DFT results

SiCl4 precursor or reactant on an unpassivated monoclinic ZrO2(001) surface, coverage 0.93 per nm², reacted: split into SiCl3 (on O and Zr) and Cl (on Zr), 1 Si-Cl bond opened; ωB97M-V//r²SCAN+rVV10 (remark: not checked against measurements; the surface is metastable, as it has a lower form; other products may be lower); reactive chemisorption energy, gas-phase reference (negative = exothermic): -3.66 eV
CF3 adsorbed on bare NiAl(110), coverage 1.08 per nm², reacted: split into CF2 (on Ni) and F (on Al), 1 C-F bond opened; rev-vdW-DF2 (remark: the same calculation in r2SCAN+rVV10 missed its lab check; other products may be lower); reactive chemisorption energy, gas-phase reference (negative = exothermic): -2.55 eV
MeSO3H adsorbed on amorphous Si2N2O with 1.7 NH2, 3.4 OH and 3.4 NH per nm², coverage 0.85 per nm², reacted: split into CH3SO3 (unbound) and H (on N), 1 O-H bond opened; r²SCAN+rVV10 (remark: not checked against measurements; one small patch, and a learned potential made the glass; the surface is metastable, as it has a lower form; other products may be lower); reactive chemisorption energy, gas-phase reference (negative = exothermic): -1.50 eV
Cl2 on Si(100)-(2×1) bearing a NH2–H pair on every dimer in the same-side (non-alternating) arrangement along the row, coverage 0.85 per nm², reacted: split into Cl (on Si) and Cl (unbound), 1 Cl-Cl bond opened; r²SCAN+rVV10 (remark: not checked against measurements; other products may be lower); reactive chemisorption energy, gas-phase reference (negative = exothermic): -3.82 eV
AlMe2Cl on the clean (110) surface of niobium, coverage 0.81 per nm², reacted: split into AlCH3 (on Nb), CH3 (on Nb) and Cl (on Nb), 1 Al-C and 1 Al-Cl bonds opened; vdW-DF2 (remark: the same calculation in r2SCAN+rVV10 missed its lab check; counts from the monomer, though the vapour can be largely dimers; other products may be lower); reactive chemisorption energy, gas-phase reference (negative = exothermic): -2.05 eV
HO2 adsorption complex on clean Cu(111), coverage 1.14 per nm², reacted: split into OH (on Cu) and O (on Cu), 1 O-O bond opened; vdW-DF2 (remark: the same calculation in r2SCAN+rVV10 missed its lab check; other products may be lower); reactive chemisorption energy, gas-phase reference (negative = exothermic): -4.23 eV
AlMe3 adsorbed on GaN(10-10), with one F on each top Ga and one H on each top N, coverage 1.01 per nm², reacted: split into AlC2H6F (with F from the surface, on F) and CH3 (on Ga), 1 Al-C bond opened; HSE06-D3//r²SCAN+rVV10 (remark: not checked against measurements; counts from the monomer, though the vapour can be largely dimers; other products may be lower); reactive chemisorption energy, gas-phase reference (negative = exothermic): -2.72 eV
HCl adsorption complex on clean Ru(0001), coverage 0.99 per nm², reacted: split into Cl (on Ru) and H (on Ru), 1 Cl-H bond opened; rev-vdW-DF2 (remark: the same calculation in r2SCAN+rVV10 missed its lab check; other products may be lower); reactive chemisorption energy, gas-phase reference (negative = exothermic): -2.37 eV
Si(nPr)(OMe)3 adsorbed on bare W(110), coverage 0.67 per nm², reacted: split into SiC5H13O2 (on W) and CH3O (on W), 1 Si-O bond opened; rev-vdW-DF2 (remark: the same calculation in r2SCAN+rVV10 missed its lab check; other products may be lower); reactive chemisorption energy, gas-phase reference (negative = exothermic): -2.48 eV
hexafluorobutadiene adsorbed on Ge(100)-(2×1), with one H on each dimer atom, coverage 0.78 per nm², reacted: C4HF6 (with H from the surface, on Ge), 1 C-F bond opened and 1 C-F bond formed; rev-vdW-DF2//r²SCAN+rVV10 (remark: not checked against measurements; other products may be lower); reactive chemisorption energy, gas-phase reference (negative = exothermic): -2.15 eV
HBr adsorbed on bare anatase TiO2(101), coverage 0.86 per nm², reacted: split into Br (on Ti) and H (on O), 1 Br-H bond opened; r²SCAN+rVV10 (remark: not checked against measurements; other products may be lower); reactive chemisorption energy, gas-phase reference (negative = exothermic): -1.14 eV
F2/α-cristobalite SiO2(101), surface groups: 2.4 OSiMe3 nm⁻² + 2.4 OH nm⁻², coverage 0.61 per nm², reacted: split into F (on Si) and CH3F (with CH3 from the surface, unbound), 1 F-F bond opened; r²SCAN+rVV10 (remark: not checked against measurements; one of several forms of this termination; other products may be lower); reactive chemisorption energy, gas-phase reference (negative = exothermic): -6.67 eV
atomic O adsorbed on 4H-SiC(0001), with one OH on each top Si atom, coverage 1.02 per nm², reacted: O2H (with OH from the surface, on Si); ωB97M-V//r²SCAN+rVV10 (remark: not checked against measurements; an idealized termination; other products may be lower); reactive chemisorption energy, gas-phase reference (negative = exothermic): -1.37 eV
Si2H6 adsorbate on a bare α-Al2O3(0001) slab, coverage 0.73 per nm², reacted: split into Si2H5 (on O) and H (on Al), 1 Si-H bond opened; r²SCAN+rVV10 (remark: not checked against measurements; other products may be lower); reactive chemisorption energy, gas-phase reference (negative = exothermic): -1.44 eV
SiMe3Cl adsorbed on bare Ir(111), coverage 0.98 per nm², reacted: split into SiC3H9 (on Ir) and Cl (on Ir), 1 Si-Cl bond opened; vdW-DF2 (remark: the same calculation in r2SCAN+rVV10 missed its lab check; other products may be lower); reactive chemisorption energy, gas-phase reference (negative = exothermic): -0.51 eV
H2O2/amorphous InGaZnO4 adsorption system with a bare substrate, coverage 0.86 per nm², reacted: split into O2H (on Zn) and H (on O), 1 O-H bond opened; r²SCAN+rVV10 (remark: not checked against measurements; one small patch, and a learned potential made the glass; other products may be lower); reactive chemisorption energy, gas-phase reference (negative = exothermic): -1.77 eV